First-principles data

Zr4GaN3 [P63/mmc] / r2SCAN / cell length a: 3.248 Å / c: 24.64 Å
GeBi2Te4 [R-3m], Re substituting for Bi, 1 in 8 / optB88-vdW (remark: doubtful: it includes the strain energy of another functional's geometry) / energy of substitution: 2.63 eV
CoPS [Pmn2_1, #31], (010) surface, film thickness 8.7 Å / PBEsol / surface energy: 1.75 J m-2
AlMnB [C2/m, #12] / PET-OMat-S (machine-learned potential) / lowest optical-branch frequency at the BZ center (negative for an imaginary mode): 242.1 1/cm